When a polar o-phase (Pca21) ZrO2 (011) film with 8 layers of metal ions and vacuum on both sides (polar c axis, OH⁻ groups added to the positive face and H⁺ ions to the negative face, 1 of each per 38 Å² surface cell) is calculated with PBEsol on r2SCAN+rVV10 geometries (remark: not checked against measurements; sensitive to the arrangement of H), the E_vac(P+ face) − E_vac(P− face) is 0.99 eV.
We ran r2SCAN+rVV10 on a polar o-phase (Pca21) HfO2 (001) film with 4 layers of metal ions and vacuum on both sides (P ∥ c, 2 H2O(ads) per face, 26 Å² cell) (remark: not checked against measurements; it may have no barrier to the lower form; sensitive to the arrangement of H; only metastable) and found that its E_vac(P+ face) − E_vac(P− face) is -0.72 eV.
When a polar o-phase (Pca21) Hf0.5Zr0.5O2 (011) film with 8 layers of metal ions and vacuum on both sides (c-axis polarization, alternating hafnium and zirconium planes, HF uptake of 1 per 37 Å² per side) is calculated with LDA on r2SCAN+rVV10 geometries (remark: not checked against measurements; it may have no barrier to the lower form; sensitive to the arrangement of H; only metastable), the E_vac(P+ face) − E_vac(P− face) is -1.78 eV.